Simulation summary

F2 Mo1 O4 Ti1 (P21/m) was studied in r2SCAN+rVV10, where its shear modulus G equals 49 GPa and its tensile modulus equals 115 GPa.

Cr1 O4 Ru8 Ti3 Zr12 (R-3m) was studied in r²SCAN, where its shear modulus G equals 83 GPa and its tensile modulus equals 219 GPa.

orthorhombic Bi5O7I was studied in r2SCAN+D4, where its shear modulus G equals 23 GPa and its tensile modulus equals 54 GPa.

Co1 Pd3 Se1 (P21) was studied in r²SCAN, where its shear modulus G equals 30 GPa and its tensile modulus equals 83 GPa.

Within r²SCAN, Fe4 Mo1 Ta1 (P63mc) is found to have a shear modulus G of 113 GPa and a tensile modulus of 284 GPa.

Co1 Li2 N1 (Immm) was studied in PBEsol, where its shear modulus G equals 50 GPa and its tensile modulus equals 122 GPa.

Within LDA, Ti1 V4 W3 (P-4m2) is found to have a shear modulus G of 51 GPa and a tensile modulus of 143 GPa.

N2 Ti1 Zn1 (R-3m) was studied in r²SCAN, where its shear modulus G equals 85 GPa and its tensile modulus equals 227 GPa.

Within r²SCAN, Al8 Gd1 O16 Sr3 (P21) is found to have a shear modulus G of 45 GPa and a tensile modulus of 117 GPa.

Ir2 Mn1 Sn1 (I4/mmm) was studied in r²SCAN, where its shear modulus G equals 87 GPa and its tensile modulus equals 231 GPa.

Li3 N2 Ti1 (Ia-3) was studied in r²SCAN, where its shear modulus G equals 72 GPa and its tensile modulus equals 178 GPa.

Cs2 H8 Mg3 (C2/m) was studied in r²SCAN, where its shear modulus G equals 12 GPa and its tensile modulus equals 31 GPa.

Within r2SCAN+U+rVV10, Br7 Li7 Mg1 Mn6 S7 (P3) is found to have a shear modulus G of 12 GPa and a tensile modulus of 32 GPa.

O2 Si1 (P2/m) was studied in r²SCAN, where its shear modulus G equals 134 GPa and its tensile modulus equals 334 GPa. When O2 Si1 (amorphous) is measured, the Young's modulus is 75 GPa (298 K). When O2 Si1 (amorphous, vitreous) is measured, the shear modulus is 31 GPa (298 K).

As4 Br2 Hg3 O12 (P-1) was studied in r2SCAN+rVV10, where its shear modulus G equals 28.6 GPa and its tensile modulus equals 77.4 GPa.

Within r2SCAN+rVV10, Cd5 F5 H6 O7 Tl1 (Pm) is found to have a shear modulus G of 28 GPa.

Bi1 Fe1 O5 Zn2 (P63/mmc) was studied in r2SCAN+U, where its shear modulus G equals 43 GPa and its tensile modulus equals 117 GPa.

C3 Lu2 Mn1 V1 (Cm) was studied in r²SCAN, where its shear modulus G equals 108 GPa and its tensile modulus equals 258 GPa.

As1 Ge1 In1 Na1 (R-3m) was studied in r2SCAN+rVV10, where its shear modulus G equals 29 GPa and its tensile modulus equals 70 GPa.

Within PBEsol, O1 Zr3 (Cmc21) is found to have a shear modulus G of 68 GPa and a tensile modulus of 175 GPa.

O8 Re1 Ru2 W1 (Pnn2) was studied in r²SCAN, where its shear modulus G equals 125 GPa and its tensile modulus equals 320 GPa.

MnAl2VS5 (Pm) was studied in r²SCAN, where its shear modulus G equals 19 GPa and its tensile modulus equals 47 GPa.

Ge1 Mn2 Ni2 Te1 (I-42d) was studied in r²SCAN, where its shear modulus G equals 52 GPa and its tensile modulus equals 135 GPa.

Within r²SCAN, rock-salt YN (Fm-3m) is found to have a shear modulus G of 129 GPa and a tensile modulus of 308 GPa.

O3 P1 Rb1 (C2/c) was studied in r²SCAN, where its shear modulus G equals 15 GPa and its tensile modulus equals 39 GPa.

Ba1 Br4 Cs2 (I-42d) was studied in r²SCAN, where its shear modulus G equals 6 GPa and its tensile modulus equals 16 GPa.

Within r²SCAN, Pd13 Te2 (P-1) is found to have a shear modulus G of 30 GPa and a tensile modulus of 84 GPa.

As2 C3 Hf4 V1 (P-3m1) was studied in PBEsol, where its shear modulus G equals 137 GPa and its tensile modulus equals 334 GPa.

Within r2SCAN+rVV10, CaLaYPo4 (Cm) is found to have a shear modulus G of 18 GPa and a tensile modulus of 44 GPa.

Within r2SCAN+rVV10, Y2Br3 (C2/m) is found to have a shear modulus G of 17 GPa and a tensile modulus of 42 GPa.

Ga3 Mo1 O6 (Cm) was studied in r2SCAN+U, where its shear modulus G equals 67 GPa and its tensile modulus equals 178 GPa.

Ni1 P2 Zr1 (P4/nmm) was studied in r²SCAN, where its shear modulus G equals 81 GPa and its tensile modulus equals 209 GPa.